First-principles data

At the r²SCAN+rVV10 level, Bi3SeS3 in P21/m shows a magnetic moment of 0.0 μB/atom.
At the r2SCAN level, MgRu4Ga11 in P2/m shows a mass per unit volume of 7.03 g/cm^3, a formation energy ΔEcp relative to the most competing phases of 32 meV/atom, an E_coh per atom of 3.99 eV per atom and a total DOS at the Fermi energy of 0.26 per eV per atom.
According to r2SCAN, O₁₄V₂W₃ in No. 166 has a high-frequency dielectric constant ε∞ (r2SCAN) of 6.10.
At the r2SCAN level, CsRbSc4Hf6N12 in P2/m shows a cell volume per atom of 13 A^3/atom.